Calculations on COOH adsorbed on Si/Ti-terminated Ti5Si3(0001) with r2SCAN+rVV10//rev-vdW-DF2 (remark: the same calculation in rev-vdW-DF2 missed its lab check; run without spin, with rev-vdW-DF2's change with spin added; the program warned about an electronic state) yield a ΔE_form with H₂O, CH₄ and H₂ gases as the energy reference of 0.18 eV. With ωB97M-V/SMD//B3LYP-D4, we obtain for the Cd-S bond-breaking step in wet etching of CdS (modeled by the Cd(OH)(H₂O)₂-SH cluster) by liquid water (3 extra explicit H2O, pure water, hydrolysis reaction) (remark: this method missed its lab check; the change with temperature is unreliable; the metal has fewer neighbors than in many solids, so may react far more easily than its film; the metal may hold too few waters; ωB97M-V's barriers on metals are below measured ones) a maximum Gibbs energy rise from the reactants or any minimum to a later transition state at 80 °C of 69.4 kJ/mol, a log₁₀(k_TST/s⁻¹) per bond (pure H₂O, 80 °C) of 2.6, a maximum Gibbs energy rise from the reactants or any minimum to a later transition state at 160 °C of 85.0 kJ/mol and a log₁₀(k_TST/s⁻¹) per bond (pure H₂O, 160 °C) of 2.7.